First-principles data

| Formula | Space group | Case | Functional | Remark | Result |
|---|---|---|---|---|---|
| hydrogen-terminated Si(001) 2×1 surface | - | band of the Ge-H stretch of GeH2 bonded to two Si (the lower in wavenumber of 2 such; one mode per cell) at the reacting site before the step H* + H* → H2(g) (with one atom from each of two neighbouring top atoms that aren't dimerised (SiH-H and GeH-H); each site atom also has an outer H), 2.4 nm² cell | DFT (PBEsol) | - | harmonic frequency 2003 cm^-1 |
| amorphous SiO₂ surface with 4.1 OH groups per nm² | - | band of the bend of SiH bonded to two Cl and O (the lower in wavenumber of 2 such; one mode per cell) at the reacting site after the step O-H* + SiHCl3 → O-SiHCl2* + HCl, 1.5 nm² cell | DFT (PBEsol) | such values missed their lab check in r2SCAN+rVV10; one small patch, and a learned potential made the glass; the product may have lower forms | harmonic frequency 762 cm^-1 |
| monoclinic hafnium dioxide | P2₁/c, No. 14 | Sc–H defect pair (Sc_Hf–Hᵢ), charge 0, C1 symmetry, local vibrational mode: the 3rd highest of 3, a bend or wag of H across its bond to O | r2SCAN meta-GGA | may lie within the host's longitudinal optical band | harmonic vibrational frequency 858 cm^-1; harmonic frequency ω with an O atom 0.98 Å away from the defect's H labeled as ¹⁸O instead of ¹⁶O 855 cm^-1 |
| beta-trisilicon tetranitride | P6₃/m, No. 176 | Al–H defect pair (Al_Si–Hᵢ), charge 0, C1 symmetry, local vibrational mode: the highest of 5, mainly a stretch of N-H | r2SCAN meta-GGA | rough, as the stretch pulls hard on its neighbours | harmonic vibrational frequency 2702 cm^-1; harmonic vibrational frequency of the deuterated defect (H → D) 1978 cm^-1; ν̃_harm (¹⁴N → ¹⁵N at an N 1.06 Å from the defect H) 2696 cm^-1 |
| 4H-carborundum | P6₃mc, No. 186 | Si–H defect pair (Si_C–Hᵢ), 4H polytype, charge +1, Cs symmetry, local vibrational mode: the 3rd highest of 3, mostly of atoms other than the defect's H, in a phonon gap | PBEsol at r2SCAN's lattice | its lab check passed, but had no case like this | harmonic vibrational frequency 663 cm^-1 |
| alpha-aluminium oxide | - | C–Y defect pair (CAl–YAl), charge +1, C1 symmetry, local vibrational mode: the highest of 3 | PBEsol at r2SCAN's lattice | its lab check passed, but had no case like this | harmonic vibrational frequency 1417 cm^-1 |
| wurtzite gallium(III) nitride | P6₃mc, No. 186 | F interstitial (Fᵢ), charge +1, C1 symmetry, local vibrational mode: the highest of 2, mainly a stretch of N-F | HSE06 at r2SCAN's lattice | may lie within the host's longitudinal optical band | harmonic vibrational frequency 887 cm^-1 |